First-principles data

Crystal & Symmetry & Case & Theory & Remark & Result \\
\hline
amorphous InGaZnO$_4$ surface with OH at an areal density of 6.9 nm⁻² & - & surface Ga atom (bonded to 3 O, and to O of the adsorbate; 1.1 Å below the adsorbate-free surface's top heavy atom) beside the adsorbed product of the step O-GaMe2* + H2O → O-GaMe(OH)* + CH4 (earlier: GaMe3 binds at O-H and loses Me as CH4), surface concentration Γ = 0.86 nm⁻² & HSE06 ΔSCF on r2SCAN+rVV10 geometries & its lab check passed, but had no case like this; one small patch, and a learned potential made the glass; the surface is metastable, as it has a lower form; the product may have lower forms & Ga 2p3/2 chemical shift referenced to the substrate's own Ga 2p3/2 line 0.84 eV \\
Al & No. 225 & substrate-free layer, 1.15 nm thick, parallel to the (111) plane, slab of 5 atomic layers, ordered O adlayer (7.3 atoms/nm²) on the top surface & PBEsol on rescaled r2SCAN geometries & this method missed its lab check on elements' work functions & WF (avg. of top and bottom faces) 4.23 eV \\
otherwise uncovered (11$\bar{2}$0) surface of GaN & - & reaction CH3* → CH2* + H* (decomposition of an adsorbed fragment; the group's H moves to a surface N atom that is three or more bonds from its site, and its C atom bonds to a surface Ga atom that is two bonds from its site) at two bonded surface atoms (Ga-CH3 and N-H), 1.14 nm² surface cell & transition-state theory on RPBE//r2SCAN+rVV10 & r2SCAN+rVV10 missed its lab check on barriers; a structure isn't fully relaxed & decadic logarithm of the kinetic constant for passing over the barrier, k in s⁻¹, at 700 °C 1.9; decadic logarithm of the kinetic constant for passing over the barrier, k in s⁻¹, at 900 °C 3.8; decadic logarithm of the kinetic constant for passing over the barrier, k in s⁻¹, at 1100 °C 5.1 \\
Co & No. 225 & substrate-free layer, 1.2 nm thick, parallel to the (111) plane, 6 monolayers, 300 K, transport along [10$\bar{1}$] & DFT (PBEsol) & not checked against measurements & ballistic conductance per unit width at E − E$_F$ = -0.2 eV 19.6 G₀/nm; ballistic conductance per unit width at E − E$_F$ = -0.1 eV 17.4 G₀/nm; ballistic conductance per unit width at E − E$_F$ = +0.1 eV 20.9 G₀/nm; ballistic conductance per unit width at E − E$_F$ = +0.2 eV 21.8 G₀/nm \\
amorphous In-Ga-Zn oxide (In:Ga:Zn = 10:1:1) & - & In atom (neighbours O at 2.13, 2.14, 2.14, 2.15 and 2.24 Å; nearest metal Ga at 3.26 Å; 5.5 Å from the defect) at an O vacancy holding one H (charge 0; as H on metal; the missing O was bonded to 3 In; nearest metals In at 2.1 Å, In at 2.1 Å, In at 3.1 Å, In at 3.7 Å and Ga at 3.7 Å) & LAK on r2SCAN geometries & not checked against measurements; a learned potential made the glass; it may ionize in a larger cell; the isotropic part lacks core polarization; this form is never the stable one in HSE06 & ¹¹⁵In isotropic hyperfine coupling constant 162 MHz; ¹¹⁵In HFCC (smallest-magnitude principal component) 158 MHz; intermediate-magnitude principal value of the ¹¹⁵In hyperfine tensor 159 MHz; largest-magnitude principal value of the ¹¹⁵In hyperfine tensor 169 MHz \\
AlN & - & O-for-N substitution complexed with the N vacancy, at the global minimum of its migration energy profile & DD-r2SCAN & the pair may not be bound; a rival form or path lies close; not checked against measurements & Ω$_{rel}$ for q = +2 with E$_F$ at the valence-band maximum -1.0 Å3; Ω$_{rel}$ for q = +2 with E$_F$ at the conduction-band minimum 13.1 Å3 \\
a-InGaZnO (In:Ga:Zn = 2:1:1) & - & Ga atom (bonded to 5 O at 1.86 to 2.33 Å), defect-free, melt-quenched sample 6 & LAK on r2SCAN geometries & such values missed their lab check; a learned potential made the glass & NQCC C_Q for Ga-71 23.9 MHz \\
aqueous Ga-As scission with H$_3$PO$_4$ as the etching species (Ga(OH)$_2$(H$_2$O)-AsH$_2$ cluster for GaAs) & - & 6 additional explicit water molecules, 1 M etchant, pathway in which the metal first binds the incoming group & B3LYP-D4/C-PCM & this method missed its lab check; the metal has fewer neighbors than in many solids, so may react far more easily than its film; the metal may hold too few waters; ωB97M-V's barriers on metals are below measured ones & increase in Gibbs energy at 25 °C across the pair of points setting the barrier in ωB97M-V 75.3 kJ mol⁻¹ \\
HfO$_2$ in the polar orthorhombic Pca2_1 structure with Al replacing 12.5% and Ge replacing 6.25% of the cations, charge-balanced by vacancies on 3.12% of the O sites & - & unstressed, one Hf$_{26}$Al$_4$Ge$_2$O$_{62}$ special quasi-random structure, single-domain, long axis labelled 1, positive 3 along the polarization relative to the fluorite parent phase & r2SCAN+rVV10 & not checked against measurements; the polar phase is strongly distorted; uncertain, as one strain is very soft & d$_{33}$ -6.0 pm/V; d$_{31}$ -6.8 pm/V; d$_{32}$ -1.9 pm/V; d$_{15}$ -79.0 pm/V; d$_{24}$ -5.0 pm/V \\
WSi$_2$ & No. 139 & Cu-for-W substitution & RPBE on r2SCAN geometries & not checked against measurements; may not be converged with the cell's size & solution energy of Cu relative to bulk Cu and bulk W 2.72 eV \\
vacancy on an O site in an Ru(0001)/a-SiO$_2$/Ru(0001) stack enriched by 1.1 O atoms per square nanometre & - & distance to the outermost electrode plane 3.8 Å, interface 2, in am-SiO$_2$, coordination 2 Si, sheet density 10.5×10¹³ cm⁻² & hybrid DFT (HSE06) & one site in one model; run without spin; not checked against measurements & E$_f$(E$_F$,electrode) relative to molecular O$_2$ 5.85 eV; ΔE(O at this site → O interstitial inside the metal electrode), negative if downhill 7.01 eV; interface segregation energy of O from this site, nearer interface (negative if favourable) 2.98 eV \\
gas-phase reaction CoCl2(CO) → CoCl2 + CO & - & - & ωB97M(2)//PBE0-D3(BJ) & this method missed its lab check; a ground state's spin is unsure & BDE_298 40.5 kJ mol⁻¹ \\
sapphire (Al$_2$O$_3$) & - & C-for-O substitution complexed with a N-for-O substitution, charge +2, spin 1/2, about C1 symmetry, nucleus: Al with 5 O at 1.86 to 2.00 Å and 1 N at 1.96 Å, 2.86 Å from the atom with the most spin & DD-PBE0 on HSE06 geometries & the isotropic part lacks core polarization & ²⁷Al isotropic hyperfine coupling constant 28.3 MHz; ²⁷Al anisotropic hyperfine constant b (A∥ = a + 2b) 2.33 MHz \\
GaN, layered hexagonal, buckling suppressed by constraint, cation-site dopants Mg (33.3%) and Ta (16.7%) & - & zero pressure, one Ga$_{24}$Mg$_{16}$Ta$_8$N$_{48}$ SQS & DFT (r2SCAN) & not checked against measurements & unit-cell dimension a 3.477 Å; c-axis length 4.437 Å \\
amorphous In-Ga-O with In:Ga = 1:5 & - & In atom (bonded to 6 O; 3.99 Å from the defect) at an O vacancy (charge 0; the missing O was bonded to 2 In and 2 Ga; nearest metals In at 2.0 Å, In at 2.0 Å, Ga at 2.1 Å, Ga at 2.5 Å and Ga at 3.1 Å) & DFT (r2SCAN) & such values missed their lab check, which had only other elements; a learned potential made the glass & C_Q (e²qQ/h) of ¹¹⁵In -113 MHz; electric-field-gradient (EFG) asymmetry η 0.44 \\
Ir & No. 225 & substitutional In dopant & r2SCAN + defect scattering theory & - & dρ_0/dc (c → 0) 4.08 μΩ cm per at.% \\
monoclinic HfO$_2$ & No. 14 & Pd-for-Hf substitution, best-case growth conditions for incorporation, μ_Pd = -0.08 eV and μ_Hf = -9.21 eV with the elemental standard states as zero & r2SCAN with HSE06 band edges & an unsure finite-size correction; not checked against measurements & formation energy at the VBM for charge state -4 16.34 eV \\
gaseous Al(NH2)2 & - & name: diamidoaluminium & ωB97M-V//ωB97X-D3(BJ) & - & root-mean-square radius of the excess electron's orbital at the optimized anion geometry 2.1 Å \\
Si(100)-(2×1):H with one H per dimer atom & - & aniline adsorbed, A = 1.18 nm², P = 10 Pa & transition-state theory on HSE06-D3(BJ)//r2SCAN+rVV10 & not checked against measurements & log10 of the equilibrium fractional coverage by the intact molecule at 250 °C, ignoring reactions -8.2 \\
oxygen interstitial (O_i) in a-In-Ga-Zn-O with In:Ga:Zn = 1:1:2 & - & relative to (1/2)O$_2$ with E$_F$ at the CB minimum, site whose relaxed q = 0 state is a peroxy group, bonds in Å: first O to Ga 1.96 and Zn 2.06, second O to Ga 1.88 and Zn 1.93 & DD-PBE0 & a learned potential made the glass; not checked against measurements, and a related check on crystals missed; a single hole may be bound too weakly; one site in one model & energy required to form the defect in charge state -1 -0.47 eV \\
amorphous Si3N4 with 4.3 NH2 and 4.3 NH per nm² & - & reaction N-H* + HfCp(NMe2)3 → N-Hf(C5H5)(NMe2)2* + HNMe2 (HfCp(NMe2)3 = (cyclopentadienyl)tris(dimethylamido)hafnium) at a full inhibitor layer of trichloro(propyl)silane (bound by Si(nPr)Cl3 + H* → SiC3H7Cl2* + HCl; 2.6 per nm²), less one molecule per cell,, 1.16 nm² cell & HSE06-D3(BJ)//r2SCAN+rVV10 & not checked against measurements; its edge-sharing tetrahedra may be unusually reactive; one patch of a glass that a learned potential made; the slab has a lower form & energy of the transition state with respect to the separated reactants 0.91 eV; surface reaction barrier starting from the adsorbed state 1.70 eV; TS energy on the inhibited surface relative to that on the uninhibited surface, each at its best site 1.50 eV; energy of the adsorbed products relative to the separated reactants 0.90 eV; ΔE$_r$ for non-interacting reactants going to non-interacting products 0.32 eV \\
amorphous In-Ga-Zn oxide (In:Ga:Zn = 1:1:4) & - & Ga atom (bonded to 5 O at 1.83 to 2.15 Å), defect-free, quenched sample 3 & LAK on r2SCAN geometries & such values missed their lab check; a learned potential made the glass & NQCC C_Q for Ga-71 26.2 MHz \\
gas-phase dissociative electron attachment e⁻ + SnMe3(acac) → SnMe3⁻ + acac & - & acac: acetylacetonato & r2SCAN-D4//ωB97X-D3(BJ) & not checked against measurements & 0 K thermochemical threshold energy 1.65 eV \\
gas-phase reaction SiH3(nPr) → SiH3 + nPr & - & - & PBE0-D3(BJ) & - & initial-state Si-C bond length for the ligand that is lost 1.875 Å; total Wiberg-Mayer bond order to the leaving ligand 0.93; k$_{rel}$ (relaxed force constant) of the bond undergoing dissociation 281 N/m; Q$_{Bader}$(L), L = leaving ligand, reactant geometry -0.67 e; bond snapping energy (electronic, unrelaxed fragments) 395 kJ mol⁻¹ \\
ZnO & No. 186 & wurtzite, (10$\bar{1}$0)[0001] shear, all other stress components relaxed & DFT (r2SCAN) & - & frequency of the softest non-translational phonon mode in a small supercell under 21% shear strain (negative values denote imaginary modes) 1.76 THz; frequency of the softest non-translational phonon mode in a small supercell under 28% shear strain (negative values denote imaginary modes) 1.45 THz \\
TiBr4 adsorbed on Si-terminated C54-TiSi2(111) & - & - & detailed balance with unit sticking on optB88-vdW//rev-vdW-DF2 & the same calculation in rev-vdW-DF2 missed its lab check on binding energies; some starts fell apart, so it may be short-lived & log10 of the thermal desorption rate constant k$_{des}$ in s⁻¹ at 200 °C 7.2; log10 of the thermal desorption rate constant k$_{des}$ in s⁻¹ at 300 °C 8.8; log10 of the thermal desorption rate constant k$_{des}$ in s⁻¹ at 400 °C 9.9 \\
a free-standing (111) film of 5 cation layers cut from polar orthorhombic (Pca21) ZrO2 & - & polar axis c, with 3 H2O taken up on each face per 46 Å² cell & PBEsol on r2SCAN+rVV10 geometries & the same calculation in r2SCAN+rVV10 missed its lab check; includes the effect of the field from its faces' net charge & adsorption energy per H$_2$O relative to the bare film (negative if favorable) -1.233 eV \\
the reaction CH3OH* → CH3* + OH* on Al-terminated Al3Ta(110) & - & - & harmonic transition-state theory on r2SCAN+rVV10//rev-vdW-DF2 & the same calculation in rev-vdW-DF2 missed its lab check on barriers; a structure isn't fully relaxed; the program warned about an electronic state & base-10 logarithm of the forward reaction rate constant in s⁻¹ at 200 °C 5.8; base-10 logarithm of the forward reaction rate constant in s⁻¹ at 300 °C 7.3; base-10 logarithm of the forward reaction rate constant in s⁻¹ at 400 °C 8.3; log10 of the reverse rate constant in s⁻¹ at 300 °C, per site at unit coverages -7.7; log10 of the reactive sticking probability at 300 °C -2.0 \\
reaction cyclo[CCHCHCHCH]* → cyclo[CCCHCHCH]* + H* on Si-terminated ZrSi2(021) (axes c < a < b) & - & - & rev-vdW-DF2 & this method missed its lab check & activation barrier relative to the adsorbed reactant 0.83 eV \\
adsorbed Mo cluster of size n = 4 on Ti(0001) & - & adsorption only, no surface reaction & DFT (PBEsol) & the same calculation in r2SCAN+rVV10 missed its lab check; includes a change of the slab's own moment; rests on an intact structure that is metastable against reacting with the surface; the program warned about an electronic state; the slab's magnetism may be an artefact & energy of the heaped or upright form less the flat-lying form 1.38 eV \\
bare CaO(100) & - & reaction Ca* + Al(CH3)3(g) → [1 Al in Ca's place, with 1 CH3 adsorbed]* + Ca(CH3)2(g) at a top Ca atom (originally bonded to 5 O), 1.37 nm² cell & rev-vdW-DF2//r2SCAN+rVV10 & not checked against measurements & conversion reaction energy 2.71 eV \\
w-AlN with 8.33% Y on the cation sublattice, ordered as complete columns parallel to c & - & no applied stress or strain, modeled with an Al$_{44}$Y$_4$N$_{48}$ cell & DFT (PBEsol) & - & open-circuit longitudinal sound velocity along the c axis 10.05 km s⁻¹ \\